At the ωB97X-D3(BJ) level, the bimolecular gas-phase exchange TaCl5 + AlH(CH3)2 → TaHCl4 + Al(CH3)2Cl shows a r(Ta–H) for the bond formed in the first product of 1.73 Å, a Mayer's bond order for the new tantalum-hydrogen bond in the first-listed product of 0.96, a Hirshfeld atomic charge of tantalum in product 1 of 0.58 e, a r(Al–Cl) for the bond formed in the second product of 2.11 Å, an Al–Cl Mayer bond order in the second product (new bond) of 1.14 and a q_Hirshfeld(Al) in product 2 of 0.58 e.